Compound & Case & Theory & Remark & aa component of the electronic dielectric tensor & b-axis optical permittivity & Optical dielectric constant along the c axis \\
\hline
rock-salt MgO supercell with 2 of its 16 Mg atoms replaced by Be & one quasi-random cell, (001) film at +2% biaxial strain, space group P1, pseudocubic axes a ≤ b & PBEsol & the same calculation in PBEsol on the r2SCAN+rVV10 structure missed its lab check & 3.23 & 3.25 & 3.18 \\
Zn/Nb-substituted SrTiO3 in the perovskite structure (1 Ti-site Zn and 2 Ti-site Nb per 4 f.u.) & lowest arrangement found, stress-free, space group P1, pseudocubic axes a ≤ b ≤ c & PBEsol on r²SCAN+rVV10 geometries & this method missed its lab check & 5.29 & 5.26 & 5.24 \\
rutile TiO2 with 1 Ti replaced by Ce in a supercell of 8 formula units & stress-free, space group P1, the ideal rutile cell's axes a ≤ b & LDA & the same calculation in PBEsol on the r2SCAN+rVV10 structure missed its lab check & 6.91 & 6.92 & 8.25 \\
Ba2ZrO4 (Ruddlesden-Popper) & (001) film at 0% biaxial strain, space group I4/mmm, the ideal Ruddlesden-Popper cell's axes a ≤ b & PBEsol on r²SCAN+rVV10 geometries & this method missed its lab check; functionals give different space groups & 4.51 & 4.51 & 4.64 \\
perovskite phase of LaYbO3 & stress-free, space group Pnma, pseudocubic axes a ≤ b ≤ c & PBEsol on r²SCAN+rVV10 geometries & this method missed its lab check & 4.72 & 4.72 & 4.51 \\
rutile TiO2 with 2 Ti replaced by Zr in a supercell of 8 formula units & one quasi-random cell, stress-free, space group P1, the ideal rutile cell's axes a ≤ b & LDA & the same calculation in PBEsol on the r2SCAN+rVV10 structure missed its lab check & 6.63 & 6.64 & 7.75 \\
Sr3Ti2O7:Pb (Ruddlesden-Popper structure, 4 Pb in place of Sr per 2 f.u.) & lowest arrangement found, stress-free, space group C2/m, the ideal Ruddlesden-Popper cell's axes a ≤ b & PBEsol on r²SCAN+rVV10 geometries & this method missed its lab check; functionals give different space groups & 7.00 & 6.37 & 6.81 \\
perovskite SrTiO3 with 1 La for Sr and 1 Al for Ti in 4 formula units & lowest arrangement found, (001) film at -3% biaxial strain, space group P2, pseudocubic axes a ≤ b & r²SCAN+rVV10 & not checked against measurements; for one orientation of the dopants; from finite fields, so perhaps 2-3% low & 5.09 & 5.20 & 5.03 \\
MgO (halite structure) & (001) film clamped to the lattice of VN, space group I4/mmm, pseudocubic axes a ≤ b & LDA & the same calculation in PBEsol on the r2SCAN+rVV10 structure missed its lab check & 3.03 & 3.03 & 3.14 \\
TiO2 in its rutile form & (110) film at +1% biaxial strain, space group Imma, the ideal rutile cell's axes a ≤ b & PBEsol & the same calculation in PBEsol on the r2SCAN+rVV10 structure missed its lab check & 7.13 & 7.13 & 8.68 \\
TiO2:Sc (rutile, 2 Sc_Ti + 1 V_O in 8 f.u.) & lowest arrangement found, (001) film at -2% biaxial strain, space group Imm2, the ideal rutile cell's axes a ≤ b & PBEsol & the same calculation in PBEsol on the r2SCAN+rVV10 structure missed its lab check & 5.83 & 5.83 & 6.44 \\
TiO2:Y (rutile, 2 Y_Ti + 1 V_O in 8 f.u.) & lowest arrangement found, (110) film clamped to the lattice of MoO2, space group C2, the ideal rutile cell's axes a ≤ b & LDA & the same calculation in PBEsol on the r2SCAN+rVV10 structure missed its lab check; the rutile cell is partly reconstructed; functionals give different space groups; for one orientation of the dopants & 5.20 & 5.20 & 5.70 \\